Simulation summary

With hybrid DFT (HSE06), we obtain for TaNi$_{4}$ (I4/m) a calculated band gap of 0.00 eV.

With DFT (PBEsol), we obtain for Bi$_{2}$AlO$_{4}$F (C2/m) (remark: without LO-TO splitting) a top optical phonon of 672 cm-1.

Calculations on In4BP4As (I-4m2) (at 1 GPa) with hybrid DFT (HSE06) yield a volume of 22.7 Å³/atom.

Calculations on ScFeO$_{3}$ (Amm2) with DFT (PBEsol) (remark: not the ground state) yield a net moment of 0.85 μB/atom.

With DFT (r2SCAN), we obtain for Rb2KInBr4 (P2/m) an energy of formation of -1.76 eV/atom.

With PET-OMat-S (machine-learned potential), we obtain for InVO$_{2}$ (R$\bar{3}$m) a lowest optical phonon at the zone centre (negative if imaginary) of 41.07 cm⁻¹.

With MN12-L, we obtain for MgZnGeS$_{4}$ (I$\bar{4}$) a calculated band gap of 2.96 eV.

Calculations on MoN2 (P-6m2) with hybrid DFT (HSE06) yield a calculated band gap of 1.27 eV.